Cu2HfTe3 (copper hafnium telluride) (P21/m, no. 11); DFT-PBEsol; E_f: -0.40 eV per atom
LuInV2O8 (I-4); DFT-PBEsol; E_f: -2.53 eV per atom